{"formula": "PbHf2ZrO7", "sg": "P21/m", "xc": "DFT-r2SCAN", "m_e* [mₑ]": 0.92}
{"formula": "Co₂NiPt₂", "sg": "R3m", "case": "on the lattice of Co2NiAl2", "xc": "DFT-HSE06", "magnetic moment [μB per atom]": 1.22}
{"formula": "Ti₃B₂O", "sg": "C2/c", "xc": "DFT-r2SCAN", "heat of formation [eV per atom]": -1.37}
{"formula": "HfZrTi₂S₄Se₄", "sg": "C2/m", "case": "at 4 GPa", "xc": "HSE06+D3(BJ)", "volume per atom [A^3/atom]": 19.3}
{"formula": "Ag₂HfTeO₆", "sg": "R3", "xc": "DFT-PBEsol", "heat of formation [eV per atom]": -1.49}
{"formula": "Zr₂TiSe₆", "sg": "P3̄1m", "xc": "GFN1-xTB (tight binding)", "remark": "doubtful: it relaxed to a cell whose proportions differ from the given one's by over 8%", "volume per atom [A^3/atom]": 22.6}
{"formula": "Na₂SiSe₃", "sg": "Cmc2₁", "case": "+0.5% biaxial strain in the (001) plane", "xc": "PET-OMat-S+D3(BJ) (machine-learned potential)", "energy difference ΔE with respect to the unstrained lattice [meV/atom]": 0.264, "average in-plane normal stress (+ tensile, − compressive) [GPa]": 0.312}
{"formula": "C₆H₄BCl₃N₂Se", "sg": "C2/m", "xc": "DFT (LDA)", "m_e* [mₑ]": 3.05}
{"formula": "MoAl₂", "sg": "P6₄22", "xc": "EAM (force field)", "volume per atom [A^3/atom]": 16.3}
{"formula": "MnZrF₆", "sg": "R3̄", "xc": "CHGNet 0.3.0 (machine-learned potential)", "bulk elastic modulus [GPa]": 7}
{"formula": "AgIrPt₄Al₈", "sg": "P2/m", "xc": "HSE03", "calculated bandgap energy [eV]": 0.00}
{"formula": "Mn₄FeNi₃", "sg": "Pmmm", "xc": "PBEsol+DMFT", "maximum long-time d-shell magnetic moment in the paramagnetic phase [Bohr magnetons]": 3.485, "largest instantaneous d-electron local moment [Bohr magnetons]": 3.648}
{"formula": "Li₂PbMnCl₆", "sg": "P1̄", "case": "spins up-up-down", "xc": "DFT-PBEsol", "average nearest-neighbor distance ⟨d_NN⟩ [Å]": 2.513}
{"formula": "Sn₃Se₄", "sg": "C2/m", "case": "-3% biaxial strain in the (001) plane", "xc": "DFT-PBEsol", "density of states within about 0.2 eV of the Fermi energy [states/eV per atom]": 0.364, "energy difference ΔE with respect to the unstrained lattice [meV/atom]": 10.09, "average in-plane normal stress (+ tensile, − compressive) [GPa]": -1.901}
{"formula": "LaSiNbO₆", "sg": "P3̄1c", "xc": "DFT-PBEsol", "static dielectric constant ε_0": 28.2}
{"formula": "monoclinic WO₃", "sg": "P2₁/c", "xc": "DFT-HSE06", "m_e* [mₑ]": 0.44, "measured": "electron mass 0.9 m_e (298 K, approximate value)"}